HSE06 gives In_P in cubic indium phosphide (F-43m, cubic) (charge +3, spin 1/2, about Cs symmetry, nucleus: In with 4 P at 2.54 to 2.57 Å, 6.52 Å from the atom with the most spin, mean of 2 alike) (remark: this charge is never the stable one; the isotropic part lacks core polarization) a principal ¹¹⁵In hyperfine value (smallest in size) of 10.8 MHz, a principal ¹¹⁵In hyperfine value (middle in size) of 11.5 MHz and a principal ¹¹⁵In hyperfine value (largest in size) of 24.0 MHz.

HSE06 gives Tc_In in cubic indium oxide (charge +2, spin 1, on the In site with 6 O at a mean 2.19 Å, about C2 symmetry, nucleus: In with 6 O at 2.12 to 2.31 Å, 3.38 Å from the atom with the most spin, mean of 2 alike) (remark: the isotropic part lacks core polarization) a principal ¹¹⁵In hyperfine value (smallest in size) of 61.7 MHz, a principal ¹¹⁵In hyperfine value (middle in size) of 62.0 MHz and a principal ¹¹⁵In hyperfine value (largest in size) of 70.2 MHz.